First-principles data

According to PET-OMAD-S+D3(BJ) (machine-learned potential), rhombohedral SnLa2MgO6 in R-3, #148 (+2.4% uniaxial strain along [0001], other dimensions held) has a lowest zone-centre optic mode frequency (negative when imaginary) of 41.43 cm⁻¹.
According to GGA-PBEsol, monoclinic ordered In0.75Al0.25As0.75Sb0.25 in Pm, #6 has a lowest zone-centre optic mode frequency (negative when imaginary) of 31.79 cm⁻¹.
At the PET-OMat-S (machine-learned potential) level, cubic dicobalt silicide in Fm-3m, #225 (-1% biaxial strain in the (001) plane) shows a lowest zone-centre optic mode frequency (negative when imaginary) of 232.6 cm⁻¹.
According to GGA-PBEsol, InGa6P7 in R3m (+1% biaxial strain in the (0001) plane) has a lowest zone-centre optic mode frequency (negative when imaginary) of 40.12 cm⁻¹.